Crystal, Symmetry, System, Method, Remark, net spin moment [μB per atom]
AgCuPt2Mn4, "C222, no. 21", -, PBEsol, -, 0.03
CuPtCr2, "P4/mmm, no. 123", -, PBEsol, -, 0.00
PtIrBaO6, "P312, no. 149", (0001) plane strained biaxially by -0.5%, r2SCAN+rVV10, -, 0.33
SnZn2Ni4Fe, "P4/mmm, no. 123", -, PBEsol+SOC, not the ground state, 0.43
CuFeSi, "Cmcm, no. 63", at 8 GPa, HSE06, -, 0.00
Cu2MnZrS4, Fmm2, -, HISS, -, 0.00
Pt3Mn4, R3, at 15 GPa, HSE06, not the ground state, 2.47
CrPTe3, C2/m, -1% biaxial strain in the (001) plane, rev-vdW-DF2, -, 0.55